Crystal  Symmetry  Method  Result
Sc8VCu2  C2/m  r²SCAN  magnetization M 0.26 Bohr magnetons per atom
CaRu2BGe2  P4/mmm  PBEsol+DMFT  largest long-lived d-shell local moment in the paramagnetic state 0.064 Bohr magnetons; largest instantaneous d-shell magnetic moment 1.434 Bohr magnetons; quasiparticle mass enhancement factor m*/m_b 1.065